crystal; symmetry; theory; remark; alloy formation enthalpy from the R-3m parent compounds Pb3SnS2Se2 and Pb3SnTe2Se2 [meV/atom]
ordered Pb3SnTe1.5S0.5Se2; Cm; DFT-HSE06; doubtful: it includes the strain energy of another functional's geometry; 4.936